Calculated properties

formula; space group; case; theory; remark; isotropic hyperfine constant a(²⁹Si) [MHz]; axial component b of the ²⁹Si hyperfine tensor (A∥ = a + 2b) [MHz]
4H-SiC; P63mc; Si on C's site next to interstitial O, 4H polytype, charge -1, spin 1/2, on the hexagonal site of C, about Cs symmetry, nucleus: Si with 4 C at 1.88 to 1.89 Å, 4.89 Å from the atom with the most spin; HSE; "this charge is never the stable one; the isotropic part lacks core polarization"; -26.2; -2.21
diamond cubic Si; Fd-3m; Zn on Si's site next to interstitial Co, charge 0, spin 1/2, about Cs symmetry, nucleus: Si with 4 Si at 2.33 to 2.39 Å and 1 Co at 2.46 Å, 2.46 Å from the atom with the most spin; DD-PBE0 on HSE06 geometries; "the ground state is unsure; may be spin-contaminated; the isotropic part lacks core polarization"; -14.5; 2.94